Compound & Space group & System & lab value & Method & Remark & Result \\
\hline
trigonal C₂Ge₂Hf₃Ti & P3m1 & - & - & HSE03 & - & volume 15.2 Å³ per atom \\
tetragonal Mg₂SeTe & P4/mmm & - & - & rev-vdW-DF2 & - & mean electron mass 0.21 electron masses \\
tetragonal GeNiPd & P4/nmm & uniaxially strained by -0.5% along [001] & - & rMS-RPBEl & - & volume 13.4 Å³ per atom \\
Zr2ZnAl & Pmmm & - & - & DFT (LDA) & - & energy of formation -0.38 eV per atom \\
rhombohedral SSeSn₄Te₂ & R3m & (11-20) plane strained biaxially by +2.4% & - & optB88-vdW & doubtful: the cells may differ in a second way, such as a distortion that only some of them made, so their differences needn't come from the stated change & energy relative to the unstrained cell 6.282 meV/atom \\
rhombohedral barium metatitanate & R3m & (11-20) plane strained biaxially by -1.6% & unstrained BaTiO3 (P4mm): density 6012 kg/m³; unstrained BaTiO3 (rhombohedral, R3m): a = 5.656, c = 6.951 Å (hexagonal axes) & DFT-r2SCAN & - & lattice constant a 5.622 Å; lattice constant c 6.882 Å; density 6.096 g/cm³; mean distance to the nearest neighbour 2.054 Å; shortest distance from Ti to its first shell of neighbours 1.875 Å; longest distance from Ti to its first shell of neighbours 2.136 Å \\
tetragonal O₂PbTi₂ & I4/mmm & - & - & DFT-PBEsol & - & calculated band gap 0.00 eV \\
hexagonal C₂CuV₄Zn & P-6m2 & - & - & PET-MAD-S 1.6 (machine-learned potential) & without LO-TO splitting & top optical phonon 727 cm⁻¹ \\
hexagonal NiRu₅ & P-6m2 & - & - & DFT-r2SCAN & without LO-TO splitting & top optical phonon 267 cm⁻¹ \\
cubic boron nitride & F-43m & [001] axis strained by +3.6%, remaining dimensions unchanged & unstrained BN (cubic, F-43m): band gap 6.0 eV & AM05 & - & calculated band gap 3.95 eV \\
BaCaAg4S4 & C2/m & - & - & DFT-PBEsol & - & volume 21.4 Å³ per atom \\
W2IrNi & Pmm2 & - & - & DFT-HSE06 & - & energy of formation -0.07 eV per atom \\